Compound & Symmetry & System & Functional & Result \\
\hline
HfTiMnNiSi2 & P2_1/m & - & PBEsol+DMFT at 600 K with a fixed double counting & smaller of the magnetic-ion shares of the valence and conduction band edge states in DMFT, taken as 0 when no gap exists or a wide band sets it 0.00 % \\
TiTa3C4 & Pm-3m & - & r2SCAN+DMFT at 600 K with a fixed double counting & smaller of the magnetic-ion shares of the valence and conduction band edge states in DMFT, taken as 0 when no gap exists or a wide band sets it 0.00 % \\
RhVO4 & Cmmm & double counting: following, bands: pbesol, kelvin: 600 & PBEsol+DMFT at 600 K & smaller of the magnetic-ion shares of the valence and conduction band edge states in DMFT, taken as 0 when no gap exists or a wide band sets it 0.00 %; DMFT renormalisation factor Z 0.00 \\
Mn2ZnC & R-3m & - & PBEsol+DMFT at 600 K with a fixed double counting & smaller of the magnetic-ion shares of the valence and conduction band edge states in DMFT, taken as 0 when no gap exists or a wide band sets it 0.00 % \\
Ta2Co3Ge & P6_3/mmc & double counting: fixed, bands: pbesol, kelvin: 600 & PBEsol+DMFT at 600 K with a fixed double counting & smaller of the magnetic-ion shares of the valence and conduction band edge states in DMFT, taken as 0 when no gap exists or a wide band sets it 0.00 % \\
Nb2CoB2 & P4/mbm & - & PBEsol+DMFT at 600 K with a fixed double counting & smaller of the magnetic-ion shares of the valence and conduction band edge states in DMFT, taken as 0 when no gap exists or a wide band sets it 0.00 % \\
ordered BaFeZnAs1.5P0.5 & P4mm & double counting: fixed, kelvin: 600 & PBEsol+DMFT at 600 K with a fixed double counting & smaller of the magnetic-ion shares of the valence and conduction band edge states in DMFT, taken as 0 when no gap exists or a wide band sets it 0.00 % \\
Sc2Co3Ru & R-3m & double counting: fixed, bands: r2scan, kelvin: 600 & r2SCAN+DMFT at 600 K with a fixed double counting & smaller of the magnetic-ion shares of the valence and conduction band edge states in DMFT, taken as 0 when no gap exists or a wide band sets it 0.00 % \\